Simulation summary

When tetragonal LaCuNb2O7 [P4/mmm] is calculated with r2SCAN, the mass density is 4.72 g cm⁻³, the E_compound − E_competing phases is 59 meV atom⁻¹ and the cohesive energy per atom is 6.47 eV per atom.